DFT results

Crystal, System, Method, Remark, Result
"Si(111), with one H on each top Si atom", "F atom (in ClF, which has no bond to the surface; bonded to Cl) of reacted ClF3 (split into ClF (with no bond to the surface) and 2 × F (on Si)), coverage 0.87 per nm²", HSE06 ΔSCF on r²SCAN+rVV10 geometries, "other products may be lower; less sure, as electrons probably drifted into a level that the hole pulls down; a charge-transfer final state, so the main line may lie higher", F 1s XPS peak position on a binding-energy scale zeroed at the adsorbate-free surface's vacuum level and calibrated with one measured line 689.84 eV
β-Si3N4(0001) with 6.0 NH2 and 6.0 NH per nm², "F atom (in F4H2MoN; bonded to Mo) of the adsorbed product of the step N-MoF5* + NH3 → N-MoF4(NH2)* + HF (earlier: MoF6 binds at N-H and loses F as HF), coverage 0.67 per nm²", HSE06 ΔSCF on r²SCAN+rVV10 geometries, "its lab check passed, but had no case like this; the product may have lower forms; less sure, as electrons probably drifted into a level that the hole pulls down", F 1s XPS peak position on a binding-energy scale zeroed at the adsorbate-free surface's vacuum level and calibrated with one measured line 686.89 eV
"fluorinated α-Al2O3(1-102), with 8.2 terminal F and 8.2 bridging F per nm²", surface F atom (bonded to Al; level with the surface's top heavy atom; one of 10 alike), PBEsol ΔSCF on r²SCAN+rVV10 geometries, "its lab check passed, but had no case like this; the surface is metastable, as it has a lower form", F 1s core-electron binding energy (CEBE) relative to vacuum after calibration to a single measured line 692.70 eV
bare TiSi2 (001) substrate (C54 phase), "F atom (in C4F5; bonded to C; F-C 1.33 Å) of reacted octafluorocyclobutane (split into F (on Ti), C4F5 (on Ti) and 2 × F (on Si and Ti)), adsorbate coverage of 0.64 per nm²", PBEsol ΔSCF on r²SCAN+rVV10 geometries, "its lab check passed, but had no case like this; the thin slab distorts; the surface is metastable, as it has a lower form; other products may be lower", binding energy Eb of the fluorine 1s level with respect to the Fermi energy after calibration to one experimental line 687.08 eV